First-principles data

[HSE06 + SOC] Cd0.125Zn0.875O/Mg0.125Cd0.1875Zn0.6875O on ZnO(10−10): electron barrier from the first layer into the second = 0.046 eV, computed first layer's gap = 2.148 eV, computed second layer's gap = 2.285 eV
[r²SCAN+rVV10] CoSi2 (111) contact to 1L-BiOBr: unrelaxed work of separation = 0.262 J/m², spacing = 3.302 Å, work function of the contact = 5.141 eV, change of vacuum level on adding the sheet = -0.282 eV